Simulation summary

| formula | symmetry | method | result |
|---|---|---|---|
| Zn2Ir2Co2TaZr | P-4m2 | r²SCAN | (ρλ)_max (worst transport axis) 20.2 ×10⁻¹⁶ Ω m² |
| Sc-Ni-Pt compound ScNiPt2 | P4/mmm | r²SCAN | (ρλ)_max (worst transport axis) 16.0 ×10⁻¹⁶ Ω m²; degree of spin polarization of the current -11 % |
| La-Al-Sn compound La6Al2Sn | Immm | r²SCAN | (ρλ)_max (worst transport axis) 61.3 ×10⁻¹⁶ Ω m²; degree of spin polarization of the current -1 % |
| Pd-Ag-Au compound Pd3Ag6Au2 | P-1 | r²SCAN | (ρλ)_max (worst transport axis) 17.4 ×10⁻¹⁶ Ω m² |
| NiY4Te2Se | P2/m | r2SCAN+rVV10 | (ρλ)_max (worst transport axis) 42.7 ×10⁻¹⁶ Ω m² |
| SrCa7Mn5Ti3O23 | P1 | r2SCAN+U | (ρλ)_max (worst transport axis) 170 ×10⁻¹⁶ Ω m²; degree of spin polarization of the current 100 % |
| Pt3Zn2Ga | Cmmm | r²SCAN | (ρλ)_max (worst transport axis) 17.1 ×10⁻¹⁶ Ω m² |
| SrYSi2 (strontium yttrium silicide) | Amm2 | r²SCAN | (ρλ)_max (worst transport axis) 143 ×10⁻¹⁶ Ω m² |
| Sc2Ca2Sb2P | I4/mmm | r2SCAN+rVV10 | (ρλ)_max (worst transport axis) 134 ×10⁻¹⁶ Ω m² |
| Hf-Zr-Nb compound HfZr14Nb | Amm2 | r²SCAN | (ρλ)_max (worst transport axis) 14.8 ×10⁻¹⁶ Ω m² |
| β-Ta2H | C222 | r²SCAN | (ρλ)_max (worst transport axis) 9.91 ×10⁻¹⁶ Ω m² |
| Y2AuC | P63/mmc | r²SCAN | (ρλ)_max (worst transport axis) 32.5 ×10⁻¹⁶ Ω m² |
| GaBa2SbN | P21/m | r2SCAN+rVV10 | (ρλ)_max (worst transport axis) 179 ×10⁻¹⁶ Ω m² |
| Zr-Ti-Co compound Zr3Ti2Co3 | Cmcm | r²SCAN | (ρλ)_max (worst transport axis) 46.0 ×10⁻¹⁶ Ω m² |
| Cu-Al compound Cu2Al | P-3m1 | r²SCAN | (ρλ)_max (worst transport axis) 10.8 ×10⁻¹⁶ Ω m² |
| CaNi4In6 | I-42m | r²SCAN | (ρλ)_max (worst transport axis) 29.1 ×10⁻¹⁶ Ω m² |